DFT results

| compound | space group | theory | result |
|---|---|---|---|
| Sn4Te3Se | P2/c | HSE06 with spin-orbit coupling | excess of the least direct gap over the band gap by HSE06 with spin-orbit coupling 0.03 eV; narrowing of HSE06's band gap by spin-orbit coupling -0.14 eV |
| rucklidgeite (PbBi₂Te₄) | - | HSE06 with spin-orbit coupling | excess of the least direct gap over the band gap by HSE06 with spin-orbit coupling 0.06 eV; narrowing of HSE06's band gap by spin-orbit coupling 0.62 eV; band gap by HSE06 without spin-orbit coupling 0.78 eV |